interstitial H near the interface of amorphous Al2O3 on bixbyite In2O3(001), 7.3 Å into the bixbyite In2O3 from interface 1, bonded to 1 O at charge +1, bonded to 2 In at charge -1 by hybrid DFT (HSE06) (remark: one site in one model; one charge is only metastable; its depth differs with its charge; this method missed its lab check; includes rebonding) -> vertical level above valence band of bixbyite In2O3 (charge 0 to +1) 0.33 eV, ionic relaxation energy in charge state +1 after a vertical transition from charge state 0 5.08 eV, offset ΔQ of the potential energy minima in the configuration coordinate diagram, +1/0 5.7 amu^½ Å